Simulation summary

Compound  Space group  Case  Theory  Remark  Result
Pd3Bi2Se2  C2/m  r2SCAN structure, axes c < b < a  HSE06 hybrid DFT  -  ρλ product (constant mean free path, from the direction-averaged conductivity) 25.4 ×10⁻¹⁶ Ω m²
normal-density amorphous SiO2 generated by bond switching  -  one Ar atom, at one cell's bottleneck, in a ring of 8 Si and 8 O atoms, centred 2.03 Å from the nearest atom of the undisturbed glass, closest contact Ar to O 2.62 Å, at the transition state  r2SCAN+rVV10  the glass is a bond-switching model  q_Bader(Ar) 0.00 e; max. atomic displ. (host atoms) 0.60 angstrom; deformation energy of the glass 0.66 eV
gas-phase dissociative ionization e⁻ + GeMe3(NSi2H6) → GeMe3⁺ + NSi2H6 + 2 e⁻  -  -  ωB97M-V//ωB97X-D3(BJ)  not checked against measurements  thermochemical reaction threshold ΔE(0 K) 10.41 eV
CaRh2B2  Fddd  r2SCAN structure, axes a < b < c  HSE06 hybrid DFT  -  (ρ₀λ)_a, constant mean free path 41.7 ×10⁻¹⁶ Ω m²; resistivity–mean free path product for transport along b, constant-λ approximation 38.2 ×10⁻¹⁶ Ω m²; c-axis ρ₀λ figure of merit in the constant-mean-free-path approximation 83.5 ×10⁻¹⁶ Ω m²; ρλ product (constant mean free path, from the direction-averaged conductivity) 48.3 ×10⁻¹⁶ Ω m²
layer of atomic F on the Si-terminated CoSi2(111) surface  -  4.0 F atoms/nm²  rev-vdW-DF2  this method missed its lab check on pure metals; the thin clean slab is slightly more stable with its upper planes slid  mean adsorption energy per F atom (F taken from gaseous HF minus ½ H2, negative if exothermic) -1.20 eV
pristine Mo(110)  -  Mo(CO)6 adsorbed on a full inhibitor layer of butanal (bound by butanal → C4H7O* + ½ H2; 5.9 per nm²), less one molecule per cell,, 1.54 nm² cell  rev-vdW-DF2//r2SCAN+rVV10  not checked against measurements  non-dissociative adsorption energy (negative if bound) -0.32 eV
aqueous-phase scission of the Si-O linkage by HF2⁻ in the Si(CH3)2(OH)-OH cluster representing an organosilicate low-κ dielectric  -  3 further explicit waters, etchant at 1 mol/L, associative path  ωB97M-V/SMD//B3LYP-D4  this method missed its lab check; the change with temperature is unreliable  activation free energy at 80 °C (largest rise from the reactants or any earlier minimum) 71.5 kJ/mol; log10 k (Eyring, per bond, k in s⁻¹, 80 °C, 1 M etchant) 2.3
bare Ru(0001)  -  reaction Hf(MeCp)2Me(OMe) → C14H19HfO* + H* (by C-H scission; Hf(MeCp)2Me(OMe) = methoxo(methyl)bis(methylcyclopentadienyl)hafnium) at a full inhibitor layer of acetic acid (bound by AcOH → C2H3O2* + ½ H2; 7.6 per nm²), less one molecule per cell,, 1.57 nm² cell, gas at 10 Pa  transition-state theory on rev-vdW-DF2//r2SCAN+rVV10  not checked against measurements; a product has no bond to the surface, and might desorb; with estimated vibrations  log10 kr (reverse reaction, kr in s⁻¹) at 250 °C 4.6
B-Ta2O5  -  substitutional In impurity at the Ta site  r2SCAN meta-GGA  -  unpaired electron count at charge 0 0.0; unpaired electron count at charge -1 1; unpaired electron count at charge -2 0.0
HNEt2 adsorbed on bare W(110)  -  coverage 0.88 per nm², intact  vdW-DF2  -  shortest bond length between an N atom of the adsorbate and an W atom of the surface 2.46 angstrom
gas-phase dissociative electron attachment e⁻ + SiMe2(tBu) → SiMe2⁻ + tBu  -  -  B2GP-PLYP-D3(BJ)//ωB97X-D3(BJ)  not checked against measurements  thermochemical reaction threshold ΔE(0 K) 1.90 eV
[In(NH3)2(H2O)4]³⁺ in aqueous solution  -  octahedral, singlet  B3LYP-D4/C-PCM with no outer waters  -  distance from the most positive H to its bonded O atom 0.973 angstrom; vibrational zero-point energy 460.8 kJ/mol; number of atoms directly bonded to the indium atom 6